Calculations on CuPdNiIn (F-43m) with PET-OMat-S (machine-learned potential) yield an E_form of -0.19 eV atom⁻¹.
With optB88-vdW, we obtain for Co3Ni2Si10 (R-3m) an electronic density of states near the Fermi level (within about 0.4 eV) of 0.239 states/eV per atom.
With HSEsol, we obtain for ordered Sc0.5In0.5N (R-3m) (-2.4% (0001) biaxial strain, out-of-plane dimension fixed) a calculated band gap Eg of 2.92 eV.
Calculations on Ag3AuCu2Sn2 (Pm) (+3% (010) biaxial strain) with PBEsol yield a length of lattice vector a of 6.020 Å, a cell length b of 4.374 Å, a c lattice constant of 6.045 Å, a crystallographic density Dx of 10.59 g/cm3, a mean nearest-neighbor separation of 2.735 Å and a min. Ag–1NN distance of 2.689 Å.